compound; space group; method; remark; result
MgFeP; P4/nmm; r²SCAN; -; "interband imaginary permittivity ε″ at 3 eV 12; interband imaginary permittivity ε″ at 5 eV 13"
Cs2KMg2F7; I4/mmm; r²SCAN; -; "average Bader volume of Cs 31.8 Å3; average Bader volume of K 17.4 Å3; average Bader volume of Mg 4.6 Å3; average Bader volume of F 14.4 Å3"
Ca3Fe2W2O12; R3m; r²SCAN+U; -; "density of states effective mass for electrons 3.6 m_e; N_C (300 K) 1.7e+20 per cm³; splitting between the lowest CB and the next like-spin CB 0.07 eV; m_h* 1.9 m_e; effective hole mass for density of states calculations 3.4 m_e; effective valence band density of states (300 K) 1.6e+20 per cm³"
BaPd2SnS4; C2; r²SCAN; -; effective mass of electrons 0.71 m_e
PrB3O6; C2/c; HSE; 4f levels left out; computed band gap 7.33 eV
Y2ScP3; P-3m1; r²SCAN; -; "partial DOS of Y 4d states at E_F per eV and Y atom 0.088; partial DOS of Sc 3d states at E_F per eV and Sc atom 0.087; partial DOS of P 3p states at E_F per eV and P atom 0.077"
C12H16FeN2O8; P-1; r²SCAN+rVV10; -; "effective valence band density of states (300 K) 1e+21 per cm³; energy separation to the next valence band of the same spin 2.67 eV; absolute VBM↑–VBM↓ separation 1.12 eV"
Cs2UF8; Imm2; r²SCAN; -; formation energy per atom -3.42 eV atom⁻¹
RbCeTiS4; P21/m; r²SCAN+rVV10; -; "first-neighbor distance r(Ti–S) 2.23 Å; first-neighbor distance r(Ce–S) 2.88 Å; first-neighbor distance r(Rb–S) 3.29 Å"
MnTiV2O6; P1; r²SCAN+U; -; "average Bader volume of Mn 9.7 Å3; average Bader volume of Ti 7.0 Å3; average Bader volume of V 8.0 Å3; average Bader volume of O 12.1 Å3"
Tl4PuS4; C2/m; r²SCAN+rVV10; -; "first-neighbor distance r(Pu–S) 2.67 Å; first-neighbor distance r(Tl–S) 2.87 Å"
PtRhTe2; Amm2; r²SCAN; -; "first-neighbor distance r(Pt–Te) 2.62 Å; first-neighbor distance r(Rh–Te) 2.63 Å"
Sr2Pd2Bi; C2/c; r²SCAN+rVV10; -; "average Bader charge of Sr 1.33 e; average Bader charge of Pd -0.95 e; average Bader charge of Bi -0.76 e"
Sr2ZnBiP; P21/m; r²SCAN+rVV10; -; "hull distance 3 meV atom⁻¹; cohesive energy (E_coh) 3.32 eV atom⁻¹; mass per unit volume 5.22 g/cc; formation energy per atom including spin-orbit coupling -0.977 eV atom⁻¹"
HfTi2Pd2; I4/mmm; r²SCAN; -; "bare Drude plasma energy 4.24 eV; unscreened plasma energy (minimum over polarisation directions) 2.83 eV; lowest plasmon excitation energy 11.45 eV; localised surface plasmon Q factor (−ε_1/ε_2) for 633 nm light 0.24; solar absorptance at zero transmittance 37 %; luminous transmittance T_lum for a 10 nm thin film 20 %"
PdCuAg2; F-43m; r²SCAN; -; formation energy per atom 0.01 eV atom⁻¹